At the r²SCAN level, ordered Ta₄Al₀.₅Ga₀.₅Ge (P422) (-2.4% (001) biaxial strain) (remark: without LO-TO splitting) shows a highest zone-center phonon frequency of 418 cm-1.
At the LDA level, Co₂N (Pnnm) (+1.6% (001) biaxial strain) shows a density of states within about 0.2 eV of the Fermi level of 0.857 states/eV per atom, an energy relative to the unstrained cell of 5.375 meV/atom and a mean in-plane stress, positive in tension of 6.379 GPa.
At the PBEsol level, ordered MgSiP₀.₅Sb₁.₅ (C2) shows a volume of 27 Å³/atom.
At the PET-OMAD-S (machine-learned potential) level, Ti3Ir2Pt (P4/mmm) (+2.4% biaxial strain in the (001) plane) shows an energy relative to the unstrained cell of 14.08 meV/atom and a mean in-plane stress, positive in tension of 5.880 GPa.
At the r²SCAN level, BaPdLiIn (R3m) (remark: without LO-TO splitting) shows a highest zone-center phonon frequency of 375 cm-1.
According to PBEsol, Pt₄Mg₃In₅ (P4̄3m) has a computed band gap of 0.0 eV.
At the PBEsol level, ordered In₀.₂Ga₀.₈P (R3m) (+1% [0001] uniaxial strain) (remark: doubtful) shows a mean electronic relative permittivity of 10.96 and a long-wavelength refractive index (mean over directions) of 3.311.
According to PET-OMAD-S (machine-learned potential), KBr₃ (R3̄m) has a volume of 46 Å³/atom.
According to BLYP, LaHf₂CoIr (Cmcm) has a density of states within about 0.2 eV of the Fermi level of 0.808 states/eV per atom.
At the PBEsol level, CuRhSe₂ (R3̄m) shows a formation energy of -0.2 eV/atom.
According to r²SCAN, CaLuGaSi (Amm2) (remark: doubtful) has a mean Fermi velocity of 3.106 10⁵ m/s.
At the HSE06 level, ordered Mg₁.₅Hg₀.₅PbS₃ (P3m1) (in the unit cell of Mg₃Cd₂HgS₆) shows a mean distance to the nearest neighbour of 2.461 Å and a mean distance from the Pb site to its 4 nearest neighbours of 2.747 Å.
According to PBEsol, CaLaCoCu (Amm2) (on the lattice of CaLaIrCu) has a density of states within about 0.2 eV of the Fermi level of 0.803 states/eV per atom and a mean Fermi velocity of 2.829 10⁵ m/s.
At the SevenNet-0 (machine-learned potential) level, Hf₄ZnAlC₂ (P6̄m2) shows a volume of 17 Å³/atom.
At the LDA level, PbHgSe₂ (R3m) shows a volume of 31 Å³/atom.
According to HSE06, Zn₂RhCu (P4mm) (remark: doubtful: it includes the strain energy of another functional's geometry) has a formation energy of -0.2 eV/atom.
According to MACE-MPA-0 (machine-learned potential), Y4Ag3AuTe2 (Imm2) has a shear modulus (Hill average) of 22.27 GPa, a Young's modulus (Hill average) of 59.60 GPa, a highest zone-centre vibration of the computed cell of 200.2 cm⁻¹, an energy of mixing from Y2Ag2Te and Y2Au2Te in the P-6m2 structure of -9.763 meV/atom, a Poisson's ratio (Hill average) of 0.338 and a longitudinal speed of sound in a polycrystal of 3.615 km/s.
According to r²SCAN, HgZn3Se4 (R3m) has a lowest optical phonon at the zone centre (negative if imaginary) of 23.73 cm⁻¹ and a lattice thermal conductivity across the c axis at 300 K of 2.852 W/(m K).
According to AM05, Ti₄CdAg (P4/mmm) has a density of states within about 0.2 eV of the Fermi level of 0.771 states/eV per atom.
At the PET-OMAD-S (machine-learned potential) level, MgBe3S2Te2 (R3m) shows an elastic constant C44 of 16.00 GPa, a Poisson's ratio (Hill average) of 0.309, a longitudinal speed of sound in a polycrystal of 4.948 km/s, a transverse speed of sound in a polycrystal of 2.599 km/s and an elastic Debye temperature of 318.4 K.
At the PBEsol level, wurtzite MgTe (P63mc) (at 4 GPa) (remark: without LO-TO splitting) shows a highest zone-center phonon frequency of 292 cm-1.
According to DD-RSH-CAM, MgLa₂SiO₆ (C2/m) has a computed band gap of 6.3 eV.
At the RPA@r2SCAN level, B₄PAs₂Sb (Pmm2) shows a formation energy of -0.1 eV/atom.
At the PBEsol level, Au₂GeTe₃ (Imm2) shows a formation energy of 0.0 eV/atom.
At the HSE06 level, ordered In₀.₂₅Ga₀.₇₅P₀.₅As₀.₅ (P3m1) shows a computed band gap of 1.3 eV.
According to r2SCAN+rVV10, WOCl₃ (Cmcm) has a density of states within about 0.4 eV of the Fermi level of 0.576 states/eV per atom and a highest zone-centre vibration of the computed cell of 753.8 cm⁻¹.
According to PBEsol, Co₃Ga (I4/mmm) has a volume of 11 Å³/atom.
According to HSE06, NaAcPb₂Se₂S₂ (Imm2) (remark: doubtful: it includes the strain energy of another functional's geometry) has an energy of mixing from NaAcPb2S4 and NaAcPb2Se4 in the I4/mmm structure of 7.362 meV/atom.
According to HSE06, W₂AuPd₃ (Pmm2) (+2.4% [001] uniaxial strain) has a volume of 15 Å³/atom.
According to r²SCAN, Ca₃NbVO₈ (Cm) (remark: doubtful) has a mean electron effective mass of 4.08 m_e.
At the HSE06 level, MnSi2 (P4/mmm) shows a computed band gap of 0.0 eV.
According to r²SCAN, BeTe (P42/mnm) has a volume of 24 Å³/atom.